1. orthorhombic SiS2, As atom occupying a S lattice site, site fraction 1/24: HSE06@PBE (remark: doubtful) calculated widest band gap in the vicinity of the Fermi level 1.690 eV
2. Zn2InAl3O8 [No. 8], neutral Zn self-interstitial, cell size N_atoms = 28: LDA calculated widest band gap in the vicinity of the Fermi level 1.196 eV, calculated occupied-unoccupied gap 0.826 eV
3. Cs2TiF6 [No. 164], O atom occupying a F lattice site, doped with 8.33% oxygen: BLYP calculated widest band gap in the vicinity of the Fermi level 2.439 eV, calculated occupied-unoccupied gap 0.741 eV
4. willemite-II Si3N4 [I-43d], B substituting for Si, 1 in 12: HSE03 calculated widest band gap in the vicinity of the Fermi level 4.557 eV, calculated occupied-unoccupied gap 0.000 eV, net μ_spin per cell 1 μB, highest spin magnetic moment among all atomic sites 0.088 μB [lab value: undoped Si3N4 (amorphous): band gap = 5.0 eV (stoichiometric)]
5. Zn6S2Se3Te [No. 156], neutral Zn vacancy (site 5 of 6), cell size N_atoms = 36: PBEsol (remark: doubtful) calculated widest band gap in the vicinity of the Fermi level 0.425 eV
6. sulvanite-type Cu3TaSe4 [No. 215]: TPSS calculated widest band gap in the vicinity of the Fermi level 1.672 eV, calculated occupied-unoccupied gap 1.672 eV [lab value: band gap = 2.35 eV (sulvanite)]
7. alpha-AlF3 [R-3c], neutral Al vacancy, 32-atom cell: HSE06@PBE calculated widest band gap in the vicinity of the Fermi level 8.512 eV, calculated occupied-unoccupied gap 0.625 eV, net μ_spin per cell 3 μB, highest spin magnetic moment among all atomic sites 0.329 μB [lab value: undoped AlF3 (R-3c): band gap = 11.0 eV (approximate value)]
8. α-cristobalite SiO2 [No. 96], neutral O vacancy, cell size N_atoms = 24: HSE06@PBE calculated widest band gap in the vicinity of the Fermi level 7.018 eV, calculated occupied-unoccupied gap 7.018 eV [lab value: undoped SiO2 (quartz, P3121): band gap = 9.0 eV (approximate)]
9. CrGaO3 [No. 161]: HSE06 calculated widest band gap in the vicinity of the Fermi level 4.395 eV, calculated occupied-unoccupied gap 4.395 eV, highest spin magnetic moment among all atomic sites 2.899 μB
10. Sb2Te3, sheet: LDA calculated widest band gap in the vicinity of the Fermi level 0.669 eV, calculated occupied-unoccupied gap 0.669 eV
11. Ba3SrNb2O9 [P-3m1], Ca substituting for Ba (12-fold site), 1 in 6: PBEsol calculated widest band gap in the vicinity of the Fermi level 2.889 eV, calculated occupied-unoccupied gap 2.889 eV
12. Pb5S3Se2 [R-3m]: PBE calculated widest band gap in the vicinity of the Fermi level 0.280 eV, calculated occupied-unoccupied gap 0.280 eV
13. MgZnSiO4 [No. 74], Cu atom occupying a Zn lattice site, site fraction 1/4: PBEsol calculated widest band gap in the vicinity of the Fermi level 2.068 eV, calculated occupied-unoccupied gap 0.000 eV
14. CuPt-ordered GaAlAs2: SCAN calculated widest band gap in the vicinity of the Fermi level 1.131 eV, calculated occupied-unoccupied gap 1.131 eV
15. gamma-HMnO2 [No. 14], neutral O vacancy (3-fold site), cell size N_atoms = 32: PBEsol calculated widest band gap in the vicinity of the Fermi level 0.410 eV, calculated occupied-unoccupied gap 0.410 eV
16. Cd5MgS2Se4 [No. 156], Ga atom occupying a Cd lattice site (site 1 of 5), doped with 6.67% gallium: PBEsol+D3(BJ) calculated widest band gap in the vicinity of the Fermi level 0.621 eV, calculated occupied-unoccupied gap 0.000 eV